Calculated properties

With HSE06, we obtain for Hf2ZrAlC4 (No. 47) a theoretical band gap of 0.00 eV.